Task: estimate the LAK on r²SCAN geometries result for a Ga atom (bonded to 6 O at 1.92 to 2.14 Å) in indium gallium oxide (amorphous, 1 In per 2 Ga) (quenched, defect-free, sample ID 1) (remark: such values missed their lab check; a learned potential made the glass).
Answer: ⁷¹Ga NMR quadrupolar coupling parameter C_Q -14.3 MHz

Q: What does a mean-field microkinetic model on RPBE//rev-vdW-DF2 (worse than guessing on published processes) give for thermal Ir ALD on Ir(111) (Ir(acac)3 + O2) (doses: 10 Pa for 2 s then 100 Pa for 10 s, with 5 s purges, acac: acetylacetonate) (remark: this model missed its lab check; the model has no sink for the precursor's carbon, so any that stays limits growth; etching; that may be false, as this functional puts deposition too far uphill; etching may be this functional's error)?
A: The net Ir GPC at 100 °C is -40 atoms/nm², the net Ir GPC at 200 °C is -1300 atoms/nm², the net Ir GPC at 300 °C is -12000 atoms/nm² and the net Ir GPC at 400 °C is -49000 atoms/nm².